When the reaction PCl3(g) → PCl2* + Cl* (dissociative adsorption; the two halves go to facing atoms of two dimer rows) at whichever two nearby dimer atoms give the lowest path (bare Ge and bare Ge) on clean germanium (001) surface with a 2×1 reconstruction (2.56 nm² surface cell) is calculated with HSE06-D3(BJ)//r2SCAN+rVV10 (remark: not checked against measurements), the pre-reaction adsorption energy, negative when bound is -1.09 eV, the reaction energy from separated reactants to product is -2.11 eV and the ΔE_rxn from the separated reactants to the product, at the most favourable site found is -2.18 eV.

We ran HSE06-D3(BJ)//r2SCAN+rVV10 on the reaction O-H* + SiH3(NiPr2) → O-SiH3* + HNiPr2 (first ligand exchange) on α-quartz SiO₂(101̄0) hydroxylated with 7.6 vicinal silanols per square nanometre (1.31 nm² surface cell) (remark: not checked against measurements) and found that its pre-reaction adsorption energy, negative when bound is -0.74 eV, its reaction energy from separated reactants to separated products is -0.66 eV, its ΔE_rxn from the separated reactants to the adsorbed products, prior to desorption is -1.02 eV and its E_des of the gaseous product is 0.36 eV.

We ran r2SCAN+rVV10 on the etch step (*Si)SiI3 + HF(g) → *SiH + SiI3F(g) (HF breaking the last Si-Si back bond) on (111)-oriented silicon in which every top surface atom carries one H atom (1.15 nm² surface cell) (remark: not checked against measurements) and found that its initial-state adsorption energy Ead (negative for binding) is -0.24 eV, its reaction energy from separated reactants to separated products is -0.92 eV, its ΔE (separated reactants → adsorbed products) is -1.25 eV and its desorption energy of the gas-phase product is 0.33 eV.

We ran r2SCAN+rVV10 on the reaction N-AlMe(OiPr)* + N2H4 → N-Al(OiPr)(NHNH2)* + CH4 (co-reactant's ligand exchange; following N-H* + AlMe2(OiPr) → N-AlMe(OiPr)* + CH4; the grafted Al is bonded to one N and one NH2 of the surface) on AlN(101̄0) with Al-NH₂ and N-H surface groups, one on each top Al and N atom (0.93 nm² surface cell) (remark: not checked against measurements) and found that its pre-reaction adsorption energy, negative when bound is -0.58 eV, its reaction energy from separated reactants to separated products is -0.52 eV, its energy of the separated products relative to the separated reactants, at the best site found is -1.17 eV, its ΔE_rxn from the separated reactants to the adsorbed products, prior to desorption is -0.76 eV and its E_des of the gaseous product is 0.24 eV.